Simulation summary

compound & space group & system & method & remark & surface formation energy [J m-2] \\
\hline
MoGeO4 & I41md & (110) surface, 4.5 Å film & DFT-r2SCAN & - & 1.00 \\
Sc2FeAl4Ge2(100) surface & I4/mmm & d_slab = 6.0 Å & DFT-r2SCAN & - & 1.54 \\
Zr4FeCu3(110) surface & P4/mmm & d_slab = 11.3 Å & PET-OMat-S (machine-learned potential) & - & 1.47 \\
Ta6W5Al & Immm & (001) surface, 20.5 Å film & EAM (force field) & - & 2.33 \\
KScTi2O6 & C2/c & (001) surface, 8.8 Å film & DFT-PBEsol & - & 0.77 \\
Nb2Co3Zn2 & R-3m & (10-11) surface, 10.7 Å film & DFT-r2SCAN & - & 2.34 \\
Pt2NiCu5(11-20) surface & R3m & d_slab = 5.3 Å & DFT-r2SCAN & - & 1.92 \\
CaZrIr2Al(100) surface & I-4m2 & d_slab = 8.4 Å & DFT-r2SCAN & - & 1.45 \\
L12 VPd3(111) surface & - & d_slab = 6.6 Å & DFT-PBEsol & doubtful & 1.88 \\
VNiGa(110) surface & I4mm & d_slab = 7.5 Å & vdW-DF3-opt1 & doubtful: it includes the strain energy of another functional's geometry & 2.05 \\
Hf3Zr3GaBi2(10-10) surface & P-62m & d_slab = 19.7 Å & r2SCAN+rVV10+SOC & doubtful: it includes the strain energy of another functional's geometry & 1.70 \\
UCuSb2(101) surface & P4/nmm & d_slab = 7.8 Å & DFT-HSE06 & doubtful: it includes the strain energy of another functional's geometry & 0.68 \\
AuSnSb(001) surface & P213 & d_slab = 10.0 Å & TM & doubtful: it includes the strain energy of another functional's geometry & 0.54 \\
IrNi2(001) surface & I4/mmm & d_slab = 15.4 Å & OFR2 & - & 2.39 \\
Hf4GaSnN2(11-20) surface & P-6m2 & d_slab = 8.0 Å & r2SCAN+SOC & doubtful: it includes the strain energy of another functional's geometry & 1.74 \\
FeAuSb4(010) surface & P21/c & d_slab = 9.6 Å & DFT-r2SCAN & doubtful: it includes the strain energy of another functional's geometry & 0.67 \\